PBEsol ΔSCF on r²SCAN+rVV10 geometries run on α-cristobalite SiO2(101) with 4.9 single silanols per nm², C atom (in C4H11NSi; bonded to 3 H and N) of the adsorbed product of the step O-SiMe2(NMe2)* + H → O-SiMe2(NMeCH2)* + H2 (earlier: SiMe2(NMe2)2 binds at O-H and loses NMe2 as HNMe2), coverage 0.61 per nm² (remark: not checked against measurements; the product may have lower forms) finished: core-level C 1s binding-energy shift (relative to C bonded to 3 H and N in gaseous SiMe2(NMe2)2) = 0.24 eV